crystal  space group  system  lab value  method  remark  result
CHfSiTi(010) slab  Pmc2₁  9.6 Å thick film  -  LDA  -  calculated VBM–CBM gap 0.00 eV
BiPbRh(010) slab  Ima2  13.4 Å thick film  -  revPBE  doubtful: it includes the strain energy of another functional's geometry  surface energy γ 0.33 J/m^2
Al₂GaLi₃O₆  C2/m  -  -  LDA  -  CBM effective mass 0.53 mₑ
B₂NP  R3m  -  -  PBEsol  doubtful: it includes the strain energy of another functional's geometry  ΔEf -0.33 eV/atom
Ag  Fm-3m  (001) surface, 10.4 Å film  Ag (Fm-3m): mean surface energy 1.14 J/m²  PBEsol  doubtful: it includes the strain energy of another functional's geometry  surface energy γ 1.07 J/m^2
ordered Mg₀.₅Zn₀.₅Se  R3m  -  -  LDA  -  calculated VBM–CBM gap 1.59 eV
ZnTe  F-43m  (110) surface, 13.1 Å film  ZnTe (cubic, F-43m): electron affinity 3.53 eV (298 K)  PBE  -  electron affinity χ 3.62 eV
I₈Pb₃Sn  P2/m  2D sheet, layer count 2  -  PBE+D3  -  electron affinity χ 3.86 eV